DFT-r2SCAN gives GaAlAs$_{2}$:Zn (P-4m2, [Zn] = 6.8×10²⁰ cm⁻³, 6.25% of Al sites) (ordered alloy, neutral dopants in a periodic supercell, undoped r2SCAN lattice parameters, -42m site symmetry) (remark: not checked against measurements) an average Zn nearest-neighbor distance of 2.440 Å, an off-site displacement of the zinc atom of 0.00 Å and a mean radius R$_{1}$ of the replaced atom's first coordination shell in the dopant-free host of 2.454 Å.